Simulation summary

Calculations on Br2 F2 Nb1 (space group I4/mmm, tetragonal) with rev-vdW-DF2 yield a formation enthalpy of -1.89 eV/atom.